Computed values

formula	case	functional	remark	result
β-Ga<sub>2</sub>O<sub>3</sub>	Hg<sub>Ga</sub> defect, charge 0, spin 1/2, on the Ga site with 6 O at a mean 2.00 Å, about C1 symmetry, nucleus: Ga with 6 O at 1.92 to 2.10 Å, 3.19 Å from the atom with the most spin	HSE06	the isotropic part lacks core polarization	A<sub>iso</sub>(⁶⁹Ga) -30.4 MHz; anisotropic part (A∥ − a<sub>iso</sub>)/2 of the ⁶⁹Ga hyperfine interaction -0.18 MHz
fluorinated wurtzite ZnO(10-10) with 11.9 F per nm²	O atom (bonded to Ru, and to Zn of the surface) of intact adsorbed RuO4, coverage 0.75 per nm²	r2SCAN on r2SCAN+rVV10 geometries	the surface is metastable, as it has a lower form	ground-state partial charge on O from Bader analysis -0.66 e